First-principles data

Task: estimate the r2SCAN+SOC result for orthorhombic Ta5Al (Cmmm).
Answer: average DOS within approximately ±0.2 eV of the Fermi level 0.972 states/eV per atom

Q: What does vdW-DF2 give for rhombohedral Zr2CSn (R-3m) (cell parameters taken from Ti2CSn)?
A: The average DOS within approximately ±0.2 eV of the Fermi level is 0.442 states/eV per atom and the Fermi-surface average of v_F is 4.898 10⁵ m/s.